At the r2SCAN level, hexagonal dicobalt germanide (space group P6_3/mmc) shows a total magnetic moment per atom of 0.00 μB/atom.

According to perturbation theory (r2SCAN), Na2SO3 (sodium sulphite) (space group P-3) has an electronic dielectric constant supplied to AMSET of 2.4.

According to HSE06, LuTlO3 (space group P6_3cm) has a formation energy of -2.10 eV/atom.

According to DD-r2SCANH with spin-orbit coupling, seligmannite (CuPbAsS3) has an excess of the smallest direct bandgap over the fundamental bandgap at the DD-r2SCANH level of 0.02 eV.